First-principles data

PBEsol run on ordered Ga0.75Al0.25P0.75Sb0.25 (Amm2), at the lattice parameters of Ga3AlP3As finished: calculated minimum direct band gap = 0.246 eV